Calculated properties

At the r2SCAN level, Gd5Lu3O12 (I2_12_12_1, No. 24) shows a mean phonon frequency (Gd) of 148 cm-1, a mean phonon frequency (Lu) of 134 cm-1 and a mean phonon frequency (O) of 398 cm-1.

At the r²SCAN+rVV10 level, rock-salt strontium selenide (Fm-3m, No. 225) shows a mean phonon frequency (Sr) of 117 cm-1 and a mean phonon frequency (Se) of 123 cm-1.

According to r2SCAN, Heusler Co2MnSn has a mean phonon frequency (Co) of 207 cm-1, a mean phonon frequency (Mn) of 207 cm-1 and a mean phonon frequency (Sn) of 165 cm-1.

At the r2SCAN level, GaHfIrRu (F-43m, No. 216) shows a mean phonon frequency (Hf) of 150 cm-1, a mean phonon frequency (Ru) of 185 cm-1, a mean phonon frequency (Ir) of 135 cm-1 and a mean phonon frequency (Ga) of 171 cm-1.

According to r²SCAN+U, Ca2MnO6Sb (P-1, No. 2) has a mean phonon frequency (Ca) of 216 cm-1, a mean phonon frequency (Mn) of 276 cm-1, a mean phonon frequency (Sb) of 243 cm-1 and a mean phonon frequency (O) of 421 cm-1.

According to r2SCAN, As3Ca3Y (P2_13, No. 198) has a mean phonon frequency (Ca) of 175 cm-1, a mean phonon frequency (Y) of 129 cm-1 and a mean phonon frequency (As) of 139 cm-1.

According to r2SCAN, Hf8C5N3 (R-3m) has a mean phonon frequency (Hf) of 152 cm-1, a mean phonon frequency (C) of 586 cm-1 and a mean phonon frequency (N) of 473 cm-1.

According to r2SCAN, Al3Dy (R-3m, No. 166) has a mean phonon frequency (Dy) of 120 cm-1 and a mean phonon frequency (Al) of 241 cm-1.

At the r2SCAN level, BiO8V2Y (I-4m2, No. 119) shows a mean phonon frequency (Y) of 172 cm-1, a mean phonon frequency (Bi) of 93 cm-1, a mean phonon frequency (V) of 422 cm-1 and a mean phonon frequency (O) of 410 cm-1.

At the r²SCAN+U level, BaV4O9 (P2/c) shows a mean phonon frequency (Ba) of 76 cm-1, a mean phonon frequency (V) of 325 cm-1 and a mean phonon frequency (O) of 445 cm-1.

According to r²SCAN+rVV10, LiAlP2S6 (C2/c) has a mean phonon frequency (Li) of 254 cm-1, a mean phonon frequency (Al) of 270 cm-1, a mean phonon frequency (P) of 418 cm-1 and a mean phonon frequency (S) of 254 cm-1.

At the r2SCAN level, Cu2GeHgS3Te (Cm, No. 8) shows a mean phonon frequency (Cu) of 111 cm-1, a mean phonon frequency (Hg) of 57 cm-1, a mean phonon frequency (Ge) of 191 cm-1, a mean phonon frequency (Te) of 123 cm-1 and a mean phonon frequency (S) of 250 cm-1.